Computed values

crystal	symmetry	functional	remark	energy of mixing from BaO and CaO in the Fm-3m structure [meV/atom]
Ba₃CaO₄	Pm3̄m	PBEsol+D3(BJ)	doubtful: it includes the strain energy of another functional's geometry	133.8